r²SCAN+rVV10 predicts that the gold tantalum telluride Au3TaTe4 (P-43m) has a volume per atom of 30.0 A^3/atom.
Boltzmann equation in PET-MAD, on a structure that the potential relaxed and DFT didn't gives ZnICl (Pna21) (temperature: 300) an average lattice thermal conductivity at 300 K from the Boltzmann transport equation with a machine-learned potential of 0.87 W m⁻¹ K⁻¹, a highest principal lattice thermal conductivity at 300 K from the Peierls–Boltzmann equation with a machine-learned force field of 0.95 W m⁻¹ K⁻¹, a lowest directional lattice thermal conductivity at 300 K from the Boltzmann transport equation with a machine-learning interatomic potential of 0.74 W m⁻¹ K⁻¹, a lattice thermal conductivity anisotropy ratio κ_max/κ_min at 300 K (BTE, machine-learned potential) of 1.28, a mean phonon thermal conductivity κph at 300 K for isotopically pure material (Boltzmann transport, machine-learned force field) of 0.88 W m⁻¹ K⁻¹ and an average fractional linewidth Γ/ω at T = 300 K from the phonon BTE with an ML potential of 3.6 %.
r2SCAN predicts that the sodium lutetium fluoride Na3LuF6 (R3) has a ρ_calc of 4.21 g/cm³, a ΔE vs. competing phases of 36 meV atom⁻¹ and a cohesive energy of the solid of 4.80 eV/atom.
r²SCAN+D4 predicts that Si4OCl4 (P2/m) has a ρ_calc of 1.99 g/cm³ and a ΔE vs. competing phases of 152 meV atom⁻¹.
PBEsol, with the gap widened to HSE06's gives chalcopyrite copper aluminum disulfide (I-42d) (carriers: electrons) an electronic part of the relative permittivity after widening the bandgap to that of HSE06 of 5.6 and a static dielectric constant with the band gap corrected to the HSE06 value of 7.5.
HSE06, on the structure from r²SCAN predicts that marcasite ruthenium diphosphide has an ε∞ (HSE06) of 15.09.
r2SCAN predicts that cesium azide (C2/m) has a volume per atom of 21.2 A^3/atom.
r²SCAN+rVV10 gives NaCl-type thorium monocarbide a ρ_calc of 10.60 g/cm³, a ΔE vs. competing phases of -5 meV atom⁻¹, a cohesive energy of the solid of 7.46 eV/atom and a density of states at the Fermi energy of 0.41 per eV per atom. As measured, it has a density of 10.67 g/cm³ (NaCl type, X-ray density) and a cohesive energy of 1435 kJ/mol (heats of formation).